EAM (force field) predicts that a (001) slab of Ta2Pt4Ni3 [C2/m] (15.1 Å film) has a surface energy of 2.1 J/m².